First-principles data

With PBEsol ΔSCF on r²SCAN+rVV10 geometries, we obtain for a surface Hf atom (bonded to 6 O, and to Cl of the adsorbate; 1.3 Å below the adsorbate-free surface's top heavy atom) beside reacted Si(nPr)Cl3 (split into C3H7Cl2Si (on O) and Cl (on Hf)) on amorphous HfO2 with a surface OH density of 6.7 nm⁻² (areal coverage of 0.84 per square nanometer) (remark: its lab check passed, but had no case like this; one small patch, and a learned potential made the glass; other products may be lower; less sure for a transition metal in a compound) a ΔBE(Hf 4f7/2) vs. the substrate peak of 0.84 eV.